Calculated properties

DFT-r2SCAN gives SrAg10Al2 intermetallic (P4/nmm) a total magnetic moment per atom of 0.00 μB/atom.
DFT-r2SCAN predicts that magnesium manganese telluride (MgMnTe4) (P21/c) has a total magnetic moment per atom of 0.00 μB/atom.
DFT-r2SCAN gives samarium platinum germanide (Sm2Pt3Ge5) (Ibam) (remark: 4f moments left out) a total magnetic moment per atom of 0.00 μB/atom.
DFT-HSE06 predicts that MgFeTi4O10 (Amm2) has a total magnetic moment per atom of 0.00 μB/atom.
DFT-r2SCAN predicts that barium manganese ruthenium oxide (BaMn2Ru4O11) (C2/c) has a total magnetic moment per atom of 0.11 μB/atom.
DFT-r2SCAN gives Ba8V7O22 (R-3m) a total magnetic moment per atom of 0.03 μB/atom.
r²SCAN+rVV10 gives Ga8SbAs7 (F-43m) a total magnetic moment per atom of 0.00 μB/atom.
r²SCAN+rVV10 predicts that ZnInAsSe (R3m) has a total magnetic moment per atom of 0.00 μB/atom.